First-principles data

[RPBE//rev-vdW-DF2] the reaction N2H4* → NH2NH* + H* on Ru(0001) precovered with 1.9 (Cp) per nm², 1.59 nm² cell (remark: the clean surface's cell may differ in width): change in apparent activation energy relative to the clean surface, both measured from the gas phase = 0.49 eV
[rev-vdW-DF2] H–H bond cleavage (H2* → 2 H*) on Rh(111) at a Cp precoverage of 1.3 per nm², slab area 1.57 × 10⁻¹⁴ cm² per cell (remark: this method missed its lab check on clean surfaces' barriers; the clean surface's cell may differ in width): change in apparent activation energy relative to the clean surface, both measured from the gas phase = 0.05 eV
[RPBE//rev-vdW-DF2] formation of 2 NH2* from N2H4* on Mo(110) at a precoverage of 1.7 (CH3)3CN nm⁻², slab area 1.75 × 10⁻¹⁴ cm² per cell (remark: the clean surface's cell may differ in width): change in apparent activation energy relative to the clean surface, both measured from the gas phase = 0.07 eV